Within HSE06, an O vacancy near the interface of SiO2 on 4H-SiC(1-100) (5.5 Å into the amorphous SiO2 from interface 2, at a site bonded to 2 Si) (remark: one site in one model; one charge is only metastable; this method missed its lab check) is found to have a +1/0 CTL referenced to the 4H-SiC VBM of -0.05 eV, an E_CBM − ε(+1/0) in 4H-SiC of 3.19 eV, an E(+1/0) − E_V, with E_V of amorphous SiO2 of 2.30 eV and a conduction band minimum of amorphous SiO2 minus the (+1/0) charge transition level of 5.17 eV.